{"formula": "diamond cubic Si", "sg": "Fd-3m", "case": "Au on Si's site next to interstitial O, in its lowest form at each charge", "xc": "DD-r2SCAN", "relaxation volume of the defect with charge +1, electron chemical potential at the VBM [Å^3]": 13.3, "relaxation volume in charge state +1 with the Fermi level at the conduction band minimum [Å^3]": 10.6, "lowest (most negative or least positive) strain derivative of the formation energy among defect orientations, (001) biaxial tension, charge state +1, Fermi level at the valence band maximum [meV/%]": -184, "(dE_f/dε_∥)_max over orientations, (001) biaxial strain, tension positive, q = +1, EF = E_VBM [meV/%]": 55, "strain derivative of the defect formation energy for uniaxial stress along [110] (tensile strain positive), charge state +1, EF at the VBM, minimum over defect orientations [meV/%]": -151, "strain coefficient of the formation energy (tension positive) for uniaxial loading along [110] with free lateral relaxation, most positive over orientations, charge +1, Fermi level at EV [meV/%]": 72}
{"formula": "tetragonal In", "sg": "I4/mmm, No. 139", "case": "body-centred tetragonal structure, in shear on (011) along [11-1], other stresses relaxed", "xc": "r²SCAN", "remark": "in r2SCAN the structure is unstable, or nearly so, even before it's strained", "In–In distance for the most elongated In–In neighbor pair under 4.4% shear strain [Å]": 3.281, "In–In distance for the most elongated In–In neighbor pair under 4.8% shear strain [Å]": 3.287}
{"formula": "Y on Mo's site beside a vacancy of Te in free-standing monolayer 2H-MoTe2", "xc": "r2SCAN+rVV10", "remark": "such values missed their lab check", "donor level (0/+) above Ev [eV]": -0.17, "donor level (0/+) below Ec [eV]": 1.34, "(+1/0) transition level referenced to vacuum [eV]": -5.24, "acceptor level (-/0) above Ev [eV]": 0.53, "acceptor level (-/0) below Ec [eV]": 0.64, "(0/-1) transition level referenced to vacuum [eV]": -4.54}
{"formula": "4H-SiC", "sg": "P63mc", "case": "P on C's site next to interstitial H, on the quasi-cubic site of C, net spin 0 μB at charge +2 and 1 μB at charge +1, in a metastable form at charge +1", "xc": "DD-r2SCAN", "remark": "one charge is never the lowest (negative U); it has rearranged away from the named sites; the pair isn't bound at some charges; from an extrapolated curve; such barriers missed their lab check, and real ones can be far lower", "classical barrier for electron capture at charge state +2 (configuration-coordinate diagram) [eV]": 0.05, "Marcus activation energy for electron capture by the defect in charge state +2 [eV]": 0.03}